DFT results

compound & symmetry & case & theory & remark & result \\
\hline
Al$_2$NP & R3m & (11-20)-oriented surface, 8.6 Å film & PBE+D3 & doubtful: it includes the strain energy of another functional's geometry & surface energy γ 0.64 J/m^2 \\
InGaSSe & P6$_3$mc & - & DFT (r2SCAN) & - & conduction-band effective mass 0.16 mₑ \\
TaMoS$_4$ & Pm & sheet, 1 layer & PW91 & - & D(E) averaged from about 0.2 eV below to about 0.2 eV above E$_F$ 0.475 states/eV per atom \\
Mg$_2$GeSiN$_4$ & Pc & neutral Mg-site vacancy (site 2 of 2), 32-atom cell, from the pure elements & MACE-MPA-0 (machine-learned potential) & - & formation energy 5.71 eV \\